DFT results

According to r²SCAN, monoclinic Mg₈Pd₂Au (C2/m, #12) has a V_zz(Pd) of 2.66 ×10²¹ V/m², an EFG asymmetry parameter η at the Pd site of 0.07, a Pd quadrupolar coupling magnitude of 42.5 MHz and a highest pure quadrupole resonance frequency of palladium of 12.7 MHz.
At the r2SCAN+rVV10 level, RbSnSeS2 (P-1) shows a V_zz(Se) of -27.3 ×10²¹ V/m² and an EFG asymmetry parameter η at the Se site of 0.84.
According to r²SCAN, Mg4ZnIn3 (P4/mmm) has a V_zz(Zn) of -0.33 ×10²¹ V/m², an EFG asymmetry parameter η at the Zn site of 0.00, a Zn quadrupolar coupling magnitude of 0.972 MHz and a highest pure quadrupole resonance frequency of zinc of 0.292 MHz.
According to r²SCAN, triclinic Pd₂Au₆Ga (P1̄, #2) has a V_zz(Pd) of 4.93 ×10²¹ V/m², an EFG asymmetry parameter η at the Pd site of 0.27, a Pd quadrupolar coupling magnitude of 78.6 MHz, a highest pure quadrupole resonance frequency of palladium of 23.3 MHz, a V_zz(Ga) of -6.53 ×10²¹ V/m² and an EFG asymmetry parameter η at the Ga site of 0.40.